Simulation summary

Ga$_{6}$TeSe$_{2}$S$_{3}$ (P3m1) was studied in HSE06+D3, where its lattice parameter along the a axis equals 3.727 angstrom, its c-axis lattice parameter equals 24.32 angstrom, its mass density equals 4.541 g cm⁻³, its avg. NN distance r$_{NN}$ equals 2.418 angstrom, its shortest Te nearest-neighbour distance equals 2.576 angstrom and its maximum first-shell bond length around tellurium equals 2.576 angstrom.

Be$_{3}$Zn$_{4}$S$_{5}$Se$_{2}$ (R3m) ([1$\bar{1}$00], [0001] shear strain component = +2.25%) was studied in r2SCAN, where its hole effective mass m$_{h}$* harmonically averaged over directions equals 0.514 m_0, its energy difference ΔE with respect to the unstrained lattice equals 0.984 meV/atom and its tangential stress equals 0.812 GPa.